Computed values

## RhAg2KF6 (No. 148)
r2SCAN meta-GGA results
remark: without LO-TO splitting
top optical phonon: 521 cm-1

## TaSc2LiO6 (No. 146), (0001)-plane biaxial strain: +1.5%
GGA-PBEsol results
remark: without LO-TO splitting
top optical phonon: 722 cm-1